When Ge3N4 (hexagonal) is measured, the density is 5.25 g/cm³ (powder, 298 K). r2SCAN meta-GGA predicts that Ge₃N₄ in No. 164 has a ρ_calc of 5.79 g/cm3 and a cohesion energy of 4.48 eV atom⁻¹.

r2SCAN meta-GGA predicts that BaMn₂OSe₂ in No. 123 has a ρ_calc of 5.59 g/cm3 and a cohesion energy of 4.44 eV atom⁻¹.

When YSi (Cmcm) is measured, the density is 4.53 g/cm³ (X-ray). r2SCAN meta-GGA gives CrB-type YSi a ρ_calc of 4.47 g/cm3, a cohesion energy of 5.29 eV atom⁻¹ and a total density of states (TDOS) at E_F of 0.476 per eV per atom.

r²SCAN+U gives NiSc₂O₄ in No. 62 a ρ_calc of 4.81 g/cm3 and an E_compound − E_competing phases of 143 meV per atom.

r2SCAN meta-GGA gives TiMoSi₂ in No. 62 a ρ_calc of 5.80 g/cm3, an E_compound − E_competing phases of 186 meV per atom, a cohesion energy of 5.37 eV atom⁻¹ and a total density of states (TDOS) at E_F of 0.56 per eV per atom.

r2SCAN meta-GGA gives MgSi2CN2 in Cc a ρ_calc of 3.17 g/cm3, an E_compound − E_competing phases of 79 meV per atom and a cohesion energy of 5.64 eV atom⁻¹.

LAK predicts that ZnSi₃P₂ in No. 5 has a ρ_calc of 2.95 g/cm3 and an E_compound − E_competing phases of 17 meV per atom.

r2SCAN meta-GGA gives TmCrGe in No. 62 a ρ_calc of 8.33 g/cm3, an E_compound − E_competing phases of -2 meV per atom and a total density of states (TDOS) at E_F of 0.34 per eV per atom.

r2SCAN meta-GGA gives VNiSb in No. 194 a ρ_calc of 8.42 g/cm3, an E_compound − E_competing phases of 74 meV per atom, a cohesion energy of 4.14 eV atom⁻¹ and a total density of states (TDOS) at E_F of 0.91 per eV per atom.

r²SCAN+rVV10 gives WBi₃ in No. 166 a ρ_calc of 11.92 g/cm3, an E_compound − E_competing phases of 369 meV per atom, a cohesion energy of 3.64 eV atom⁻¹ and a total density of states (TDOS) at E_F of 0.54 per eV per atom.

BEEF-vdW predicts that YFeSi in No. 129 has a ρ_calc of 5.43 g/cm3 and a total density of states (TDOS) at E_F of 0.91 per eV per atom.

r2SCAN meta-GGA predicts that YAu₃O₆ in No. 166 has a ρ_calc of 7.65 g/cm3, an E_compound − E_competing phases of 99 meV per atom and a cohesion energy of 4.16 eV atom⁻¹.

r2SCAN meta-GGA predicts that Pt₂Au₂IrO₅ in No. 31 has a ρ_calc of 13.95 g/cm3, an E_compound − E_competing phases of 88 meV per atom and a cohesion energy of 4.44 eV atom⁻¹.

r²SCAN+rVV10 gives ScSbF6 in P1 a ρ_calc of 3.93 g/cm3, an E_compound − E_competing phases of 19 meV per atom and a cohesion energy of 4.92 eV atom⁻¹.

r²SCAN+U predicts that Mg₂CrWO₆ in No. 1 has a ρ_calc of 6.10 g/cm3 and an E_compound − E_competing phases of 82 meV per atom.

r2SCAN meta-GGA predicts that Li5BiO in Pna21 has a ρ_calc of 4.04 g/cm3, an E_compound − E_competing phases of 18 meV per atom and a cohesion energy of 3.05 eV atom⁻¹.

r2SCAN meta-GGA gives SrW4Ge in I4/mmm a ρ_calc of 13.11 g/cm3, an E_compound − E_competing phases of 292 meV per atom, a cohesion energy of 6.21 eV atom⁻¹ and a total density of states (TDOS) at E_F of 0.34 per eV per atom.

r2SCAN meta-GGA gives CrCoAl₂ in No. 123 a ρ_calc of 5.28 g/cm3, an E_compound − E_competing phases of 29 meV per atom, a cohesion energy of 4.20 eV atom⁻¹ and a total density of states (TDOS) at E_F of 0.25 per eV per atom.

r2SCAN meta-GGA gives Ti₂VCoZnSi in No. 59 a ρ_calc of 5.93 g/cm3, an E_compound − E_competing phases of 100 meV per atom, a cohesion energy of 4.59 eV atom⁻¹ and a total density of states (TDOS) at E_F of 0.59 per eV per atom.

r²SCAN+rVV10 predicts that CsSrBSe3 in P213 (no spin) has a ρ_calc of 3.55 g/cm3 and a cohesion energy of 4.12 eV atom⁻¹.

r2SCAN meta-GGA predicts that Cu₃Si₃B₂ in No. 1 has a ρ_calc of 4.82 g/cm3, an E_compound − E_competing phases of 104 meV per atom, a cohesion energy of 4.71 eV atom⁻¹ and a total density of states (TDOS) at E_F of 0.18 per eV per atom.

Experimentally, K2BaSnTe4 (cubic) has a density of 4.745 g/cm³ (single crystal, calculated from X-ray cell). r²SCAN+rVV10 gives K₂BaSnTe₄ in No. 121 a ρ_calc of 4.77 g/cm3, an E_compound − E_competing phases of 2 meV per atom and a cohesion energy of 3.35 eV atom⁻¹.

In the lab, Al2Se3 (phase not stated) shows a cohesive energy of 3.93 eV per atom (heats of formation). In the lab, Al2Se3 (α) shows a density of 3.91 g/cm³. r²SCAN+rVV10 gives Al₂Se₃ in No. 156 a ρ_calc of 4.21 g/cm3 and a cohesion energy of 4.09 eV atom⁻¹.

r²SCAN+U predicts that La₂MgNiO₅ in No. 187 has a ρ_calc of 4.94 g/cm3 and an E_compound − E_competing phases of 207 meV per atom.